Calculated properties

Formula  Case  Functional  Remark  ΔE$_{abs}$(Cl) vs. HCl(g) − ½ H$_{2}$(g) (< 0 exothermic) [eV]  ΔE relative to on-surface Cl [eV]
interstitial chlorine impurity just beneath the (111) face of platinum  energetically most favourable site 2.15–4.3 Å into the slab, at 2.1 Cl atoms per square nanometre  BEEF-vdW on rescaled rev-vdW-DF2 geometries  the same calculation in rev-vdW-DF2 missed its lab check on pure metals; a host atom moved far off its site  4.28  4.63